FeSi-type RuSi (No. 198) was studied in PBEsol, with HSE06's band energies, where its electron valley factor equals 19.7.